Calculations on delafossite ScCuO2 in R-3m with HSE03 (remark: doubtful) yield a directionally averaged hole effective mass (harmonic mean) of 3.546 m_e.
Calculations on ScCuSe2 in R-3m with r²SCAN yield a directionally averaged hole effective mass (harmonic mean) of 0.399 m_e, a c11 of 72.38 GPa, a c12 of 27.27 GPa, a c13 of 45.71 GPa and a c33 of 200.9 GPa.
With TASK, we obtain for triclinic PtS2Cl6 in P-1 (2 GPa) (remark: doubtful) a directionally averaged hole effective mass (harmonic mean) of 2.178 m_e.
With r²SCAN, we obtain for orthorhombic C26H18N4Ni in Cmc2_1 (1.5 GPa) a directionally averaged hole effective mass (harmonic mean) of 2.979 m_e.
Calculations on monoclinic RbKCuP in P2_1/m with r²SCAN (remark: doubtful) yield a directionally averaged hole effective mass (harmonic mean) of 2.297 m_e.
With r2SCAN+D3(BJ), we obtain for C4Cl2F6Te in C2/c (remark: doubtful) a directionally averaged hole effective mass (harmonic mean) of 3.055 m_e.
With r²SCAN, we obtain for K3AsS4 in I-42m (remark: doubtful) a directionally averaged hole effective mass (harmonic mean) of 5.542 m_e.
Calculations on monoclinic C6H18Si2Se in C2/c with SG4 (remark: doubtful) yield a directionally averaged hole effective mass (harmonic mean) of 7.446 m_e.
Calculations on monoclinic Sc6YGaN8 in C2 with r²SCAN yield a directionally averaged hole effective mass (harmonic mean) of 0.381 m_e.
Calculations on GeBr4 in I-42m (at 1.5 GPa) with DFT-LDA yield a directionally averaged hole effective mass (harmonic mean) of 1.472 m_e.
Calculations on trigonal PbZn7S7Se in P3m1 with PBEsol+D3(BJ) yield a directionally averaged hole effective mass (harmonic mean) of 0.552 m_e.
With GGA-PBEsol, we obtain for tetragonal Mg2AgAlTe4 in I-42m (-1% (100) biaxial strain) a directionally averaged hole effective mass (harmonic mean) of 0.373 m_e, a strain energy per atom of 0.819 meV atom⁻¹ and an average in-plane stress (tensile positive) of -0.414 GPa.